Computed values

rev-vdW-DF2 gives BiS4SbSn (R3m, #160) a lattice constant a of 4.009 Å, a lattice constant c of 37.84 Å, a density of 5.463 g/cm³, a mean distance to the nearest neighbour of 2.787 Å and a mean spacing of the layers of 12.61 Å.
GGA-PBE predicts that a nanosheet of Se5Te3Ti2Zr2 has a mean distance to the nearest neighbour of 2.633 Å, a height between the outermost atoms of 3.770 Å, a lattice constant a of 7.463 Å, a lattice constant b of 12.96 Å, a mean distance from Se to its 3 nearest neighbours of 2.629 Å and a mean distance from Te to its 3 nearest neighbours of 2.873 Å.
GGA-PBE gives a (001) thin film of CuInNa2P2 (ca. 7 Å thick, outermost sodium exchanged for lithium) an ionization potential of 3.4 eV.
GGA-PBEsol gives substitutional aluminum on the germanium site (4-fold site) in γ-germanium(IV) nitride (on 1 of 12 sublattice sites) (remark: doubtful: the moment doesn't fit the electron count, so bands are partly filled on this k-mesh) a net spin moment of the cell of 0.811 μB and a largest spin moment on one atom of 0.032 μB.
GGA-PBE predicts that a (11-20) slab of Be3CdS2Te2 (R3m, #160) (9.8 Å slab) has a surface energy of 0.2 J/m2.
GGA-PBE gives the (001) surface of KI (Fm-3m) (7.0 Å film) a surface energy of 0.1 J/m2. Measurements on the (001) surface of KI (Fm-3m) find a surface energy of 0.139 J/m² ((001) face, extrapolated to 0 K, cleavage or contact angle).
GGA-PBEsol gives GeLuO7ScSi (P1, #1) a volume of 12 Å³/atom.
Stillinger-Weber (force field) predicts that Cd4S6SeTeZn4 (Fmm2, #42) has a bulk modulus of 69 GPa.
GGA-PBE gives a (110) slab of HfTi3 (P4/mmm, #123) (8.5 Å slab) a density of states within about 0.2 eV of the Fermi level of 1.614 states/eV per atom.
AM05 predicts that Co2FeNi (P4/mmm, #123) has a density of states within about 0.4 eV of the Fermi level of 1.048 states/eV per atom, a spin polarisation near the Fermi level of -36.74 % and a largest spin moment on one atom of 2.558 μB.
PET-OMAD-S (machine-learned potential) predicts that S3Sb4Te3 (C2/m, #12) has a lowest optical phonon at the zone centre (negative if imaginary) of 36.34 cm⁻¹.
vdW-DF-C09 predicts that substitutional phosphorus on the selenium site in Pb3SSe2 (I4/mmm, #139) (on 1 of 10 sublattice sites) (remark: doubtful: it includes the strain energy of another functional's geometry) has a substitution energy of 1.9 eV.
SevenNet-0 (machine-learned potential) predicts that AlCuInMn (P4mm, #99) (remark: without LO-TO splitting) has a highest zone-center phonon of 299 cm-1.
HSE06@PBE predicts that a (010) thin film of HfO4Sn (thickness ≈ 7 Å, indexed as {100} in the underlying tetragonal cell, S substituted for the outermost O) has an electron affinity of 5.0 eV.
HSE06@PBE predicts that a (100) thin film of AlGaN2 (thickness ≈ 10 Å, indexed as {11-20} in the underlying hexagonal cell) has a computed smallest direct gap of 3.592 eV.
GGA-PBE predicts that a (110) thin film of magnesia (ca. 8 Å thick, outermost magnesium exchanged for cadmium) has an ionization potential of 5.2 eV.
HSE06@PBE predicts that a nanosheet of Au2S4W (P-42m, #111) (thickness of 2 layers) has a computed band gap of 1.5 eV.
GGA-PBEsol gives the (110) surface of rock-salt BaTe (Fm-3m) (14.7 Å film) an electron affinity of 2.7 eV. Experimentally, BaTe (cubic, Fm-3m) has an electron affinity of 1.43 eV (298 K).
MEAM (force field) predicts that C3Si5 (P3m1, #156) has an energy of mixing from C and Si in the P63/mmc structure of 102.8 meV/atom.
GGA-PBEsol predicts that a sheet of GeBiSbTe4 has an ionization potential of 5.1 eV.
PET-OMat-S (machine-learned potential) predicts that AlIn2LiP4Sr (P-42m, #111) has a volume of 25 Å³/atom.
GGA-PBE predicts that substitutional antimony on the sulfur site (site 3 of 7) in MoS7SeW3 (P3m1, #156) (x_Sb = 14.3%) has a computed gap between filled and empty levels of 0.000 eV.
WC predicts that the (11-20) surface of InGaSbBi (R3m) (9.1 Å film) (remark: doubtful: it includes the strain energy of another functional's geometry) has a surface energy of 0.4 J/m2.
GGA-PBE gives a neutral O vacancy (next to 1 Sn and 1 Ti) in Ba3SnTi2O9 (Cmm2) (30-atom cell, from the pure elements) (remark: doubtful: it includes the strain energy of another functional's geometry) a formation energy of 3.9 eV.